DFT results

We ran DFT-PBEsol on BLaRh₃ (#221) (+1.5% strain applied along the [001] axis) and found that its density of states within about 0.2 eV of the Fermi energy is 0.722 states/eV per atom, its total energy per atom referenced to zero strain is 2.686 meV per atom and its σ (uniaxial, tension positive) is 3.760 GPa.
When BiGaIn₂Li₄ (#166) is calculated with MACE-MPA-0 (machine-learned potential), the elastic modulus C44 is 9.54 GPa.